DFT (r2SCAN) run on Zn2Mo3O8 in R3m finished: net magnetic moment μ = 0.00 μB/atom
r2SCAN+D4 run on Te2O2F8 in P-1 finished: net magnetic moment μ = 0.00 μB/atom
DFT (r2SCAN) run on Cs2Ag2F9 in P422 finished: net magnetic moment μ = 0.00 μB/atom
r2SCAN0 run on Ba2MgCl6 in P-31m finished: net magnetic moment μ = 0.00 μB/atom
DFT (PBE) run on Sc4Ni7Si6 in Im-3m finished: net magnetic moment μ = 0.00 μB/atom
DFT (PBE) run on Cs2BaEuI6 in P31c finished: net magnetic moment μ = 0.70 μB/atom
DFT (r2SCAN) run on Rb2Sr(O2)2 in I-42d finished: net magnetic moment μ = 0.00 μB/atom
DFT (PBE) run on La2Yb3Br12 in P-3 finished: net magnetic moment μ = 0.00 μB/atom
DFT (r2SCAN) run on Zr3Nb2GaAl3 in P63/mcm finished: net magnetic moment μ = 0.00 μB/atom
DFT (r2SCAN) run on RbAuF2 in P4/mmm finished: net magnetic moment μ = 0.00 μB/atom
r2SCAN+rVV10 run on Na2GeSe3 in Cc finished: net magnetic moment μ = 0.00 μB/atom
DFT (r2SCAN) run on Na2CoH5 in Fmm2 finished: net magnetic moment μ = 0.00 μB/atom